Q: What does r2SCAN-D4//ωB97X-D3(BJ) give for the gas-phase dissociative ionization e⁻ + Sn(NH2)3 → Sn(NH2)2 + NH2⁺ + 2 e⁻ (remark: not checked against measurements)?
A: The thermochemical threshold energy at 0 K is 12.36 eV.

Q: What does PBE0-D3(BJ)//ωB97X-D3(BJ) give for the gas-phase dissociative ionization e⁻ + SiMe2(OiPr) → SiMe2⁺ + OiPr + 2 e⁻ (remark: not checked against measurements)?
A: The thermochemical threshold energy at 0 K is 11.40 eV.

Task: estimate the CCSD(T)//ωB97X-D3(BJ) result for the process MgF(g) + e⁻ → Mg(g) + F⁺(g) + 2e⁻ (remark: not checked against measurements).
Answer: thermochemical threshold energy at 0 K 21.83 eV

Task: estimate the ωB97M-V//ωB97X-D3(BJ) result for the gas-phase ion-pair dissociation e⁻ + WBr₆ → WBr₅⁺ + Br⁻ + e⁻ (remark: not checked against measurements).
Answer: thermochemical threshold energy at 0 K 6.29 eV

Q: What does B2GP-PLYP-D3(BJ)//ωB97X-D3(BJ) give for the gas-phase dissociative ionization e⁻ + Ni(CO)3(NCMe) → Ni(CO)2(NCMe)⁺ + CO + 2 e⁻ (NCMe: acetonitrile) (remark: not checked against measurements; the double hybrid and the other functionals disagree)?
A: The thermochemical threshold energy at 0 K is 9.70 eV.

Q: What does r2SCAN-D4//ωB97X-D3(BJ) give for the gas-phase dissociative electron attachment e⁻ + AuCl(CNMe) → Au(CNMe)⁻ (as loosely held pieces) + Cl (CNMe: methyl isocyanide) (remark: not checked against measurements)?
A: The thermochemical threshold energy at 0 K is 3.33 eV.

Q: What does PBE0-D3(BJ)//ωB97X-D3(BJ) give for the gas-phase dissociative electron attachment e⁻ + TiCl(OEt) → TiCl + OEt⁻ (remark: not checked against measurements)?
A: The thermochemical threshold energy at 0 K is 3.15 eV.

Task: estimate the PBE0-D3(BJ)//ωB97X-D3(BJ) result for the gas-phase ion-pair formation e⁻ + CH2OMe → HCHO⁺ + CH3⁻ + e⁻ (parent molecule: methoxymethyl radical) (remark: not checked against measurements).
Answer: thermochemical threshold energy at 0 K 11.25 eV

Task: estimate the ωB97M-V//ωB97X-D3(BJ) result for dissociative electron capture by gaseous SnFCl₂ to give SnCl₂⁻ and atomic fluorine (remark: not checked against measurements).
Answer: thermochemical threshold energy at 0 K 1.28 eV

Q: What does ωB97M-V//ωB97X-D3(BJ) give for the gas-phase dissociative electron attachment e⁻ + EtCp → C5H4⁻ (SMILES [C]1C=CC=C1) + C2H5 (parent molecule: ethylcyclopentadienyl radical) (remark: not checked against measurements)?
A: The thermochemical threshold energy at 0 K is 2.74 eV.

Task: estimate the ωB97M-V//ωB97X-D3(BJ) result for the CO⁺ + Pt(CO)(PF₃) + 2e⁻ fragmentation channel of gas-phase Pt(CO)₂(PF₃) under electron impact (remark: not checked against measurements).
Answer: thermochemical threshold energy at 0 K 15.32 eV

Q: What does PBE0-D3(BJ)//ωB97X-D3(BJ) give for the gas-phase electron-impact dissociative ionization RuI₄ + e⁻ → I⁺ + RuI₃ + 2e⁻ (remark: not checked against measurements; includes a large, rough spin-orbit shift)?
A: The thermochemical threshold energy at 0 K is 12.11 eV.

Q: What does B2GP-PLYP-D3(BJ)//ωB97X-D3(BJ) give for the gas-phase dissociative electron attachment e⁻ + 1-C4H8 → C2H5 + C2H3⁻ (parent molecule: 1-butene) (remark: not checked against measurements)?
A: The thermochemical threshold energy at 0 K is 3.57 eV.

Task: estimate the ωB97M-V//ωB97X-D3(BJ) result for the gas-phase ion-pair formation e⁻ + SiF(NCO) → Si(NCO)⁺ + F⁻ + e⁻ (remark: not checked against measurements).
Answer: thermochemical threshold energy at 0 K 9.78 eV

Q: What does r2SCAN-D4//ωB97X-D3(BJ) give for the gas-phase dissociative electron attachment e⁻ + Si(nPr)Cl3 → Si(nPr)Cl2⁻ + Cl (remark: not checked against measurements)?
A: The thermochemical threshold energy at 0 K is 2.68 eV.

Task: estimate the ωB97M-V//ωB97X-D3(BJ) result for the gas-phase dissociative electron attachment e⁻ + B(O)Me → BO⁻ + CH3 (remark: not checked against measurements).
Answer: thermochemical threshold energy at 0 K 2.36 eV